compound; space group; functional; occupation n_4p per Ge atom; occupied Ge 4p band centre relative to EF [eV]
Tm4Rh7Ge6; Im-3m; r²SCAN; 2.8; -3.33